First-principles data

HSE06 on r2SCAN geometries run on amorphous multicomponent oxide with In, Ga and Zn cations in a mole ratio of 2:3:1, Ga atom (neighbours O at 1.84, 1.87 and 1.98 Å; nearest metal Zn at 2.62 Å; 2.44 Å from the defect) with the most spin in its sphere at an O vacancy holding one H (charge 0; as H on metal; the missing O was bonded to 3 In; nearest metals In at 2.0 Å, In at 2.1 Å, Ga at 2.4 Å, In at 2.6 Å and Ga at 3.1 Å) (remark: a learned potential made the glass; it may ionize in a larger cell; this form is never the stable one in HSE06) finished: s-orbital spin population in the atom's PAW sphere = 0.148 electrons, l = 1 projected spin population in the atom's PAW augmentation sphere = 0.120 electrons, spin-up minus spin-down d occupation in the atom's PAW sphere = 0.008 electrons
HSE06 on r2SCAN geometries run on amorphous oxide of In and Ga in the atomic ratio 1:5, O atom (neighbours Ga at 1.85 Å (which has 4 O), Ga at 1.88 Å (3 O), Ga at 1.90 Å (5 O); 2.54 Å from the defect) at an O vacancy holding one H (charge 0; as H on metal; the missing O was bonded to 4 Ga; nearest metals Ga at 1.9 Å, Ga at 2.1 Å, Ga at 2.5 Å, Ga at 2.5 Å and Ga at 2.6 Å) (remark: a learned potential made the glass; it may ionize in a larger cell; this form is never the stable one in HSE06) finished: s-orbital spin population in the atom's PAW sphere = 0.010 electrons, l = 1 projected spin population in the atom's PAW augmentation sphere = 0.035 electrons
r2SCAN run on underdense amorphous InGaZnO4 of density 4.75 g/cm³, H atom (no metal; nearest O at 2.91 and 3.33 Å; H at 0.747 Å) at an O vacancy with two H 3.0 Å away (charge +1; as H2; the missing O was bonded to 1 Ga and 2 Zn; the metals nearest to the vacant site are Ga at 1.8 Å, Zn at 2.6 Å, Zn at 2.8 Å, In at 3.1 Å and Ga at 3.7 Å) (remark: a learned potential made the glass; the structure isn't a minimum in HSE06; this form is never the stable one in HSE06) finished: s-orbital spin population in the atom's PAW sphere = 0.001 electrons
HSE06 on r2SCAN geometries run on amorphous oxide of In and Ga in the atomic ratio 1:1, Ga atom (neighbours O at 1.82, 1.85 and 1.91 Å; H at 1.60 Å; nearest metal In at 2.94 Å; 1.6 Å from the defect) at an O vacancy holding one H (charge 0; as H on metal; the missing O was bonded to 1 In and 2 Ga; nearest metals Ga at 2.0 Å, Ga at 2.3 Å, In at 2.4 Å, In at 2.7 Å and In at 3.5 Å) (remark: a learned potential made the glass; this form is never the stable one in HSE06) finished: s-orbital spin population in the atom's PAW sphere = 0.007 electrons, l = 1 projected spin population in the atom's PAW augmentation sphere = 0.010 electrons, spin-up minus spin-down d occupation in the atom's PAW sphere = 0.002 electrons